Q: What does SevenNet-0 (machine-learned potential) give for InGaP₂ in P4/mmm, #123?
A: The ΔEf is 0.13 eV per atom.

Task: estimate the LDA result for Ba₂TiPbO₆ in P4/mmm, #123 (remark: doubtful: it includes the strain energy of another functional's geometry).
Answer: ΔEf -2.73 eV per atom